Calculations on SiH4 adsorbed on the silicon-terminated (112) face of tetragonal MoSi2 already carrying 16.9 silicon adatoms per square nanometer (1.24 nm² cell) with r2SCAN+rVV10//rev-vdW-DF2 (remark: the same calculation in rev-vdW-DF2 missed its lab check on clean surfaces; the surface itself rearranges; the layer rearranges into a lower form than its reference; the layer has a lower arrangement that the search missed) yield an adsorption energy E_ads (negative = bound) of -0.29 eV and a ΔΔE_ads vs. clean surface (positive = weaker binding) of -0.07 eV.

Calculations on SiF4/W(110) with optB88-vdW//rev-vdW-DF2 (remark: the same calculation in rev-vdW-DF2 missed its lab check) yield an adsorption energy E_ads (negative = bound) of -0.30 eV and a formation energy E_f with respect to gaseous HF, SiH4 and H2 of -5.65 eV.